Ag5Pt (Cmmm) by PBEsol => lowest optical phonon at the zone centre (negative if imaginary) 99.05 cm⁻¹
Ta2AlCo5 (C222), +1.2% strain applied along the [100] axis by r2SCAN => lowest optical phonon at the zone centre (negative if imaginary) 95.40 cm⁻¹
α-N (Pa-3), at 1.5 GPa by PBEsol+D3(BJ) (remark: doubtful: the result may have an error that comes from the set-up or the analysis) => lowest optical phonon at the zone centre (negative if imaginary) -28.35 cm⁻¹
YZrTaO6 (P42nm) by r2SCAN => lowest optical phonon at the zone centre (negative if imaginary) 70.43 cm⁻¹, mean electronic relative permittivity 4.530, long-wavelength refractive index (mean over directions) 2.128, birefringence (extraordinary less ordinary index) 0.093
VCu3 (Pm-3m) by PBEsol => lowest optical phonon at the zone centre (negative if imaginary) 167.6 cm⁻¹
TlAuI2 (C2/m), +0.5% strain applied along the [001] axis by PBEsol => lowest optical phonon at the zone centre (negative if imaginary) 27.89 cm⁻¹, mean electronic relative permittivity 6.493, long-wavelength refractive index (mean over directions) 2.548
wurtzite-stannite Cu2CdSiSe4, +6.75% shear, axes [100] and [001] by r2SCAN => lowest optical phonon at the zone centre (negative if imaginary) 40.57 cm⁻¹
In2AlBi3 (Cm) by r2SCAN => lowest optical phonon at the zone centre (negative if imaginary) 26.46 cm⁻¹
MgGeP2O8 (C2/m), -1% strain applied along the [001] axis by r²SCAN+D3(BJ) => lowest optical phonon at the zone centre (negative if imaginary) 176.2 cm⁻¹, mean electronic relative permittivity 2.931, long-wavelength refractive index (mean over directions) 1.712
L11 PtCu (R-3m), at 6 GPa by PBEsol => lowest optical phonon at the zone centre (negative if imaginary) 120.9 cm⁻¹
La2LuAlO6 (P21/c), lattice fixed to that of La2LuScO6 by PBEsol => lowest optical phonon at the zone centre (negative if imaginary) 72.75 cm⁻¹, mean electronic relative permittivity 4.737, long-wavelength refractive index (mean over directions) 2.176
GeSe2 (R-3m), on the lattice of HfSe2 by rev-vdW-DF2 => lowest optical phonon at the zone centre (negative if imaginary) 87.16 cm⁻¹
Sc2AgSn (Fm-3m) by vdW-DF-cx => lowest optical phonon at the zone centre (negative if imaginary) 100.8 cm⁻¹
BaCuAs (P-6m2), lattice fixed to that of BaPdAs by HSE06 => lowest optical phonon at the zone centre (negative if imaginary) 88.19 cm⁻¹
TaP (I41md) by PBEsol => lowest optical phonon at the zone centre (negative if imaginary) 143.8 cm⁻¹
Sn (C2/m) by r2SCAN (remark: metallic, and in good metals electrons carry most of the heat; the lattice part leaves out scattering by electrons, so may be too high) => lowest optical phonon at the zone centre (negative if imaginary) 27.99 cm⁻¹, mean lattice thermal conductivity at 300 K 7.319 W/(m K), mean lattice thermal conductivity at 300 K with a single isotope of each element 7.522 W/(m K) [measured: Sn (β (white tin), I41/amd): thermal conductivity 65 W/(m K) (293 K)]
VTa2N3 (R32) by HSE06 => lowest optical phonon at the zone centre (negative if imaginary) 236.0 cm⁻¹
Cd4SnSSe4 (R3m), lattice fixed to that of Pb4SnSSe4 by PET-MAD-S 1.6 (machine-learned potential) => lowest optical phonon at the zone centre (negative if imaginary) -34.12 cm⁻¹
NbRhZn (I4mm) by PBEsol => lowest optical phonon at the zone centre (negative if imaginary) 168.8 cm⁻¹
Ga3AlN3P (R3m) by PBEsol => lowest optical phonon at the zone centre (negative if imaginary) 149.7 cm⁻¹
VPdNi2Ge2 (P4mm), at 5 GPa by r2SCAN => lowest optical phonon at the zone centre (negative if imaginary) 102.2 cm⁻¹
Li2Ga2SeTe3 (C2) by PBEsol => lowest optical phonon at the zone centre (negative if imaginary) 47.72 cm⁻¹, mean electronic relative permittivity 7.324, long-wavelength refractive index (mean over directions) 2.706
ordered Ti0.2Zr0.8 (R-3m) by PBEsol => lowest optical phonon at the zone centre (negative if imaginary) 17.45 cm⁻¹
CsAuCuTe2 (Cmme) by HSE06 (remark: doubtful: it relaxed to a cell whose proportions differ from the given one's by over 8%) => lowest optical phonon at the zone centre (negative if imaginary) 30.64 cm⁻¹